{"compound": "KNi2Se2", "space_group": "I4/mmm", "system": "point defect Na_K, 1-in-5 replacement", "method": "GGA-PBEsol", "density of electronic states g(E) within roughly 0.4 eV on either side of the Fermi level [states/eV per atom]": 1.027}
{"compound": "rock-salt TaC", "space_group": "Fm-3m", "system": "(001) surface, 9.0 Å film", "method": "GGA-PBE", "mean nearest-neighbour (NN) spacing [Å]": 2.140, "vertical distance between the film's topmost and bottommost nuclei [Å]": 6.827, "minimum interatomic distance [Å]": 2.050}
{"compound": "ordered Si2.5Ge0.5C2", "space_group": "Cm", "method": "PBE+D3", "density of electronic states g(E) within roughly 0.4 eV on either side of the Fermi level [states/eV per atom]": 0.096}
{"compound": "V2Fe2BiAs", "space_group": "P-4m2", "method": "r2SCAN+rVV10", "volume [A^3/atom]": 15.2}
{"compound": "ordered SnS1.75Se0.25", "space_group": "P3m1", "method": "r2SCAN+D3(BJ)", "computed largest Eg near the Fermi energy [eV]": 0.968, "computed highest occupied to lowest unoccupied eigenvalue gap [eV]": 0.968}
{"compound": "MgCd", "space_group": "Pmma", "system": "(110) surface, 4.1 Å film", "method": "PET-OMat-S (machine-learned potential)", "specific surface energy [J/m^2]": 0.65}
{"compound": "IrCo5(010) surface", "space_group": "Cmmm", "system": "5.3-Å-thick slab", "method": "GGA-PBEsol", "mean nearest-neighbour (NN) spacing [Å]": 2.507, "vertical distance between the film's topmost and bottommost nuclei [Å]": 3.546, "minimum interatomic distance [Å]": 2.507}
{"compound": "ZrSiO4(110) surface", "space_group": "I41/amd", "system": "7.0-Å-thick slab", "method": "r2SCAN meta-GGA", "specific surface energy [J/m^2]": 1.42}
{"compound": "ordered AlTa0.5Nb0.5O4", "space_group": "Cmmm", "method": "GGA-PBE", "harmonic average of the effective mass of holes over crystal directions [mₑ]": 1.654}
{"compound": "zinc blende AlN", "system": "neutral point defect N_i, 54-atom supercell", "method": "DFT-LDA", "total magnetic moment per cell [Bohr magnetons]": 1, "maximum local spin moment [Bohr magnetons]": 0.595}
{"compound": "HfPtSSe3", "space_group": "Cm", "system": "sheet, 4-layer-thick film", "method": "PBE+D3(BJ)", "cleavage energy [J/m^2]": 0.51}
{"compound": "monoclinic ZnWO4(001) surface", "system": "7.5-Å-thick slab", "method": "HSE06@PBE", "electron affinity χ [eV]": 4.25}